Simulation summary

compound & symmetry & functional & result \\
\hline
YAgAl4Ge2 & R-3m & r2SCAN & V_zz(Y) 0.50 ×10²¹ V/m²; Y-site field-gradient asymmetry parameter 0.00; V_zz(Ag) 1.97 ×10²¹ V/m²; Ag-site field-gradient asymmetry parameter 0.00; V_zz(Ge) -2.20 ×10²¹ V/m²; Ge-site field-gradient asymmetry parameter 0.00 \\
InMgY & P6₃/mmc, no. 194 & r2SCAN & ⟨q_Bader⟩(Y) 1.42 e; ⟨q_Bader⟩(Mg) 1.33 e; ⟨q_Bader⟩(In) -2.75 e \\
La5MgGa4 & P4/mmm & r2SCAN & La–Ga nearest-neighbor distance 3.21 angstrom; La–Mg nearest-neighbor distance 3.47 angstrom \\
elpasolite-type FeLiK₂F₆ & - & r2SCAN+U & magnetic moment per atom 0.0 μB/atom \\